Simulation summary

orthorhombic barium hexafluorohafnate (BaHfF$_6$) (Cmme), point defect H$_\text{i}$, in the growth that favours it most by r2SCAN with HSE06 band edges → formation energy (charge +1, Fermi level at VBM) -3.62 eV, formation energy (charge 0, Fermi level at VBM) 3.18 eV, formation energy (charge -1, Fermi level at VBM) 8.80 eV
beta-vanadia (P2$_1$/m), point defect Cl$_\text{O}$, site 2e at 0.68 0.25 0.0 by r2SCAN+rVV10 with HSE06 band edges (remark: further charges may be stable) → number of unpaired electrons per defect of charge +1 0.00, number of unpaired electrons per defect of charge 0 1
AgIn$_x$Rh$_{1-x}$O$_2$ (x = 0.733) (R-3m), random solid solution by HSE06 → calculated band gap with SOC 1.70 eV, calculated smallest direct gap 2.19 eV, calculated band gap bowing parameter 1.59 eV
pyrite-type MgTe2 (Pa-3), (100) surface, ending in Te over Mg, from the bulk band edges by r2SCAN+rVV10 → ionization potential 5.32 eV
monoclinic strontium dioxide (SrO$_2$) (C2/c), point defect F$_\text{O}$ by DD-RSH-CAM → (1+/0) level relative to the valence band maximum 2.56 eV, donor ionization energy (1+/0) 5.08 eV, acceptor ionization energy (0/1−) 3.46 eV, (0/1−) level's depth below the conduction band minimum 4.18 eV
(110)-oriented beta-niobium monohydride surface, outermost layer half a plane of NbH$_2$, subsurface Nb by r²SCAN → out-of-plane displacement of outer niobium atoms (positive away from the slab centre) -0.32 Å, out-of-plane displacement of outer hydrogen atoms (positive away from the slab centre) 0.16 Å
Nb3Au (Pm-3n), (110) surface, ending in half a plane of Au over Nb by r²SCAN → E$_{vac}$ − E$_F$ 4.33 eV
orthorhombic Ba$_2$Si$_5$N$_8$ (Pmn2$_1$) by r²SCAN → d$_{NN}$(Si–N) 1.66 Å, d$_{NN}$(Ba–N) 2.69 Å